{"formula": "TiCoGa₂", "sg": "Cmcm, no. 63", "xc": "r2SCAN", "lattice constant a [Å]": 3.959, "lattice constant b [Å]": 9.114, "lattice constant c [Å]": 6.175, "density [g/cm³]": 7.340, "mean distance to the nearest neighbour [Å]": 2.390, "shortest distance between two atoms [Å]": 2.370}
{"formula": "SiBiTe₃", "sg": "R3̄, no. 148", "xc": "HSE06+D3", "volume [Å³ per atom]": 33.7}
{"formula": "Tl₂PdBr₄", "sg": "P4/mmm, no. 123", "case": "neutral antisite thallium on the palladium sublattice (Tl_Pd), simulation box of 28 atoms", "xc": "PBEsol", "net spin moment of the cell [μB]": 0.982, "largest spin moment on one atom [μB]": 0.181}
{"formula": "Pu₂Ni₂Sn (100)", "sg": "P4/mbm, no. 127", "case": "film 3.5 angstroms in thickness", "xc": "PBEsol", "remark": "not the ground state", "density of states within about 0.2 eV of the Fermi level [states/eV per atom]": 4.258, "spin polarisation near the Fermi level [%]": 85.39}
{"formula": "YScN₂ (101̄0)", "sg": "R3̄m, no. 166", "case": "film 6.7 angstroms in thickness", "xc": "TASK", "electron affinity [eV]": 1.84}
{"formula": "CoCuAl₂", "sg": "Fm3̄m, no. 225", "xc": "EAM (force field)", "remark": "without LO-TO splitting", "highest zone-center phonon [cm⁻¹]": 274}
{"formula": "NpOSe (100)", "sg": "P4/nmm, no. 129", "case": "film 9.5 angstroms in thickness", "xc": "r2SCAN", "remark": "doubtful", "work function [eV]": 4.83}
{"formula": "CeTeCl", "case": "film, in (001) orientation,, with a thickness of about 8 Å", "xc": "HSE06", "magnetic moment [μB per atom]": 0.33}
{"formula": "ScVSb", "case": "film, in (001) orientation,, approximately 13 Å thick, indexed in the ordered unit cell, with Zr on the outermost Sc sites", "xc": "PBEsol", "calculated band gap [eV]": 0.00}
{"formula": "Al₂SnI₆", "sg": "R3, no. 146", "xc": "HSE06+D3", "lattice constant a [Å]": 7.456, "lattice constant c [Å]": 24.28, "density [g/cm³]": 3.980, "mean distance to the nearest neighbour [Å]": 2.644, "mean distance from I to its nearest neighbour [Å]": 2.598}
{"formula": "AgCu₃", "sg": "R3̄m, no. 166", "xc": "EAM (force field)", "remark": "without LO-TO splitting", "highest zone-center phonon [cm⁻¹]": 259}
{"formula": "Ta₅W₃", "sg": "P4/mmm, no. 123", "case": "zirconium substituting for tantalum (Zr_Ta) (site 3 of 3), site fraction 1/20", "xc": "r2SCAN", "lattice constant a [Å]": 3.249, "lattice constant c [Å]": 13.05, "mean distance from the doped site to its 14 nearest neighbours [Å]": 3.036, "change in volume per atom [%]": 0.672}